Simulation summary

MoO2Cl2 adsorbed on a full inhibitor layer of octylphosphonic acid (bound by OctPO3H2 → OctPO3H2*; 4.5 per nm²), less one molecule per cell, on a-Al2O3 slab with 7.2 surface OH per nm² (surface cell area 1.11 nm², p = 10 Pa) was studied in transition-state theory on ωB97M-V//r2SCAN+rVV10 (remark: not checked against measurements; one patch of a glass that a learned potential made; the reference layer relaxed to a lower form; the slab has a lower form; with estimated vibrations), where its log10 of the equilibrium fractional coverage of the molecular (non-dissociated) precursor state at 400 °C, ignoring its reactions equals -5.5.
Within transition-state theory on rev-vdW-DF2//r2SCAN+rVV10, tetrakis(dimethylamido)hafnium adsorbed on a full inhibitor layer of butanoic acid (bound by nPrCOOH → C4H7O2* + ½ H2; 6.1 per nm²), less one molecule per cell, on clean (111) facet of Cu (surface cell area 1.48 nm², p = 10 Pa) (remark: not checked against measurements; with estimated vibrations) is found to have a log10 of the equilibrium fractional coverage of the molecular (non-dissociated) precursor state at 250 °C, ignoring its reactions of -11.1.
HfCl4 adsorbed on hydroxylated rutile SnO2(110), with 4.7 terminal OH and 4.7 bridging OH per nm² (1.29 nm² cell, gas at 10 Pa) was studied in transition-state theory on r2SCAN+rVV10 (remark: not checked against measurements; sensitive to the slab's thickness), where its log10 of the equilibrium fractional coverage of the molecular (non-dissociated) precursor state at 250 °C, ignoring its reactions equals 0.0.
Within transition-state theory on rev-vdW-DF2//r2SCAN+rVV10, (dimethylamino)trimethylsilane adsorbed on distorted bare cubic TaN(100) surface (surface cell area 1.54 nm², p = 10 Pa) (remark: not checked against measurements; a structure isn't fully relaxed; its electronic state is in doubt; the ideal slab's distortion is peculiar to this cell) is found to have a log10 of the equilibrium fractional coverage of the molecular (non-dissociated) precursor state at 250 °C, ignoring its reactions of -5.9.
Within transition-state theory on r2SCAN+rVV10, tetrakis(dimethylamido)hafnium adsorbed on a full inhibitor layer of octylphosphonic acid (bound by OctPO3H2 + OH* → PC8H18O3* + H2O; 4.1 per nm²) on amorphous SiO2 with 4.1 OH per nm² (1.45 nm² cell, gas at 10 Pa) (remark: not checked against measurements; one patch of a glass that a learned potential made; the slab has a lower form; with estimated vibrations) is found to have a log10 of the equilibrium fractional coverage of the molecular (non-dissociated) precursor state at 250 °C, ignoring its reactions of -8.4.
Within transition-state theory on optB88-vdW//r2SCAN+rVV10, isopropoxodimethylaluminium adsorbed on a full inhibitor layer of aniline (bound by aniline → C6H6N* + ½ H2; 2.7 per nm²), less one molecule per cell, on clean (110) facet of W (surface cell area 1.48 nm², p = 10 Pa) (remark: not checked against measurements; with estimated vibrations) is found to have a log10 of the equilibrium fractional coverage of the molecular (non-dissociated) precursor state at 250 °C, ignoring its reactions of 0.0.
Bis(acetylacetonato)dicarbonylruthenium adsorbed on a full inhibitor layer of butanethiol (bound by BuSH → C4H9S* + ½ H2; 5.6 per nm²) on TiN (100), bare (surface cell area 1.78 nm², p = 10 Pa) was studied in transition-state theory on r2SCAN+rVV10 (remark: not checked against measurements; the reference layer relaxed to a lower form; with estimated vibrations), where its log10 of the equilibrium fractional coverage of the molecular (non-dissociated) precursor state at 250 °C, ignoring its reactions equals -11.2.
H2 adsorbed on amorphous Si3N4 with 4.3 NH2 and 4.3 NH per nm², carrying the product of N-H* + Ru(acac)2(CO)2 → N-Ru(acac)(CO)2* + Hacac (surface cell area 2.33 nm², p = 10 Pa) was studied in transition-state theory on rev-vdW-DF2//r2SCAN+rVV10 (remark: not checked against measurements; one patch of a glass that a learned potential made; the precursor's own reaction is doubtful; the slab has a lower form), where its log10 of the equilibrium fractional coverage of the molecular (non-dissociated) precursor state at 250 °C, ignoring its reactions equals -8.1.
Dicobalt hexacarbonyl tert-butylacetylene adsorbed on clean (0001) facet of Co (surface cell area 1.47 nm², p = 10 Pa) was studied in transition-state theory on rev-vdW-DF2//r2SCAN+rVV10 (remark: this method missed its lab check on desorption), where its log10 of the equilibrium fractional coverage of the molecular (non-dissociated) precursor state at 250 °C, ignoring its reactions equals 0.0.
HfCl4 adsorbed on a full inhibitor layer of (dimethylamino)trimethylsilane (bound by SiMe3(NMe2) + H* → SiC3H9* + C2H7N; 3.4 per nm²), less one molecule per cell, on dimerized Si(100)-(2×1) slab bearing one OH per dimer along one side of the row and one H per dimer along the other (surface cell area 1.18 nm², p = 10 Pa) was studied in transition-state theory on rev-vdW-DF2//r2SCAN+rVV10 (remark: not checked against measurements; with estimated vibrations), where its log10 of the equilibrium fractional coverage of the molecular (non-dissociated) precursor state at 250 °C, ignoring its reactions equals -6.3.
Within transition-state theory on optB88-vdW//r2SCAN+rVV10, tricarbonyl(trimethylenemethane)ruthenium adsorbed on a full inhibitor layer of ethanol (bound by EtOH + OH* → C2H5O* + H2O; 3.4 per nm²), less one molecule per cell, on amorphous MoO3 with 4.1 OH/nm² (model of the native oxide on Mo) (surface cell area 1.46 nm², p = 10 Pa) (remark: not checked against measurements; one patch of a glass that a learned potential made; with estimated vibrations) is found to have a log10 of the equilibrium fractional coverage of the molecular (non-dissociated) precursor state at 250 °C, ignoring its reactions of -5.7.
HfCl4 adsorbed on a full inhibitor layer of pivalic acid (bound by tBuCOOH + OH* → C5H9O2* + H2O; 3.3 per nm²) on a-HfO2 slab with 6.7 surface OH per nm² (surface cell area 1.19 nm², p = 10 Pa) was studied in transition-state theory on HSE06-D3(BJ)//r2SCAN+rVV10 (remark: not checked against measurements; it binds more strongly between the inhibitors; one patch of a glass that a learned potential made; rates may be too high at low temperature; with estimated vibrations), where its log10 of the equilibrium fractional coverage of the molecular (non-dissociated) precursor state at 250 °C, ignoring its reactions equals -8.1.
Within transition-state theory on optB88-vdW//r2SCAN+rVV10, H2 adsorbed on a full inhibitor layer of aniline (bound by aniline + OH* → C6H6N* + H2O; 3.8 per nm²) on amorphous RuO2 film on Ru(0001) bearing 3.8 OH/nm² (model of the native oxide on Ru) (surface cell area 1.57 nm², p = 10 Pa) (remark: r2SCAN+rVV10 missed its lab check on layers' densities and losses; its electronic state is in doubt; one patch of a glass that a learned potential made) is found to have a log10 of the equilibrium fractional coverage of the molecular (non-dissociated) precursor state at 250 °C, ignoring its reactions of -8.3.
H2 adsorbed on amorphous WO3 with 4.1 OH per nm² (a model of tungsten's native oxide), carrying the product of O-H* + MoO2Br2 → O-MoO2Br* + HBr (1.46 nm² cell, gas at 10 Pa) was studied in transition-state theory on optB88-vdW//r2SCAN+rVV10 (remark: not checked against measurements; one patch of a glass that a learned potential made), where its log10 of the equilibrium fractional coverage of the molecular (non-dissociated) precursor state at 250 °C, ignoring its reactions equals -6.9.
Within transition-state theory on rev-vdW-DF2//r2SCAN+rVV10, Mo(CO)6 adsorbed on a full inhibitor layer of 3-hexyne (bound by hexyne → C6H9* + ½ H2; 3.3 per nm²), less one molecule per cell, on clean (110) facet of Mo (surface cell area 1.54 nm², p = 10 Pa) (remark: not checked against measurements; with estimated vibrations) is found to have a log10 of the equilibrium fractional coverage of the molecular (non-dissociated) precursor state at 250 °C, ignoring its reactions of -12.1.
Within transition-state theory on HSE06-D3(BJ)//r2SCAN+rVV10, B2H6 adsorbed on Ge(100)-2×1:H, with a single H on every dimer atom (surface cell area 1.28 nm², p = 10 Pa) (remark: not checked against measurements) is found to have a log10 of the equilibrium fractional coverage of the molecular (non-dissociated) precursor state at 250 °C, ignoring its reactions of -8.1.
TiCl4 adsorbed on a full inhibitor layer of acetylacetone (enol) (bound by Hacac + OH* → C5H7O2* + H2O; 2.0 per nm²) on a-TiO2 slab with 4.1 surface OH per nm² (surface cell area 1.46 nm², p = 10 Pa) was studied in transition-state theory on r2SCAN+rVV10 (remark: not checked against measurements; one patch of a glass that a learned potential made; with estimated vibrations), where its log10 of the equilibrium fractional coverage of the molecular (non-dissociated) precursor state at 250 °C, ignoring its reactions equals -2.0.
Bis(1-dimethylamino-2-propoxo)nickel adsorbed on clean (0001) facet of Ru (surface cell area 1.57 nm², p = 10 Pa) was studied in transition-state theory on r2SCAN+rVV10 (remark: the adsorbed molecule has a nearly broken bond), where its log10 of the equilibrium fractional coverage of the molecular (non-dissociated) precursor state at 250 °C, ignoring its reactions equals 0.0.
H2 adsorbed on product state of O-H* + Ru(EtCp)(NC4H4) → O-Ru(EtCp)* + pyrrole on a-Ta2O5 at 4.7 OH nm⁻² (surface cell area 1.27 nm², p = 10 Pa) was studied in transition-state theory on r2SCAN+rVV10 (remark: not checked against measurements; one patch of a glass that a learned potential made; the slab has a lower form), where its log10 of the equilibrium fractional coverage of the molecular (non-dissociated) precursor state at 250 °C, ignoring its reactions equals -7.2.
H2 adsorbed on hydroxylated monoclinic ZrO2(-111), with 4.5 bridging OH per nm², carrying the product of O-H* + Ru(PhEt)(Et-chd) → O-Ru(PhEt)(Et-chd·H)* (surface cell area 1.33 nm², p = 10 Pa) was studied in transition-state theory on rev-vdW-DF2//r2SCAN+rVV10 (remark: not checked against measurements), where its log10 of the equilibrium fractional coverage of the molecular (non-dissociated) precursor state at 250 °C, ignoring its reactions equals -7.7.
Within transition-state theory on r2SCAN+rVV10, H2O adsorbed on a full inhibitor layer of butanal (bound by butanal → C4H7O* + ½ H2; 5.4 per nm²) on clean (111) facet of Pt (surface cell area 1.67 nm², p = 10 Pa) (remark: this method missed its lab check on layers' densities and losses) is found to have a log10 of the equilibrium fractional coverage of the molecular (non-dissociated) precursor state at 250 °C, ignoring its reactions of -10.0.